Within DFT (r2SCAN), Ge on Si's site near the interface of SiO2 on Si0.75Ge0.25(001) strained to Si (5.8 Å into the amorphous SiO2 from interface 1, at a site bonded to 4 O) (remark: one site in one model; shallow levels aren't counted) is found to have a stable charge across the gap of Si0.75Ge0.25 of 0.00 e.

Ge on Si's site near the interface of pseudomorphic Si0.75Ge0.25 on Si(001) (2.0 Å into the Si from interface 1, at a site bonded to 4 Si) was studied in hybrid DFT (HSE06) (remark: one site in one model; shallow levels aren't counted), where its stable charge across the gap of Si0.75Ge0.25 equals 0.00 e.